First-principles data

rev-vdW-DF2 gives H adatom on Mo(110) precovered with 1.7 (CH₃)₃CN per nm² (A = 1.75 nm²) a nearest surface Mo distance from adsorbate H of 1.96 Å.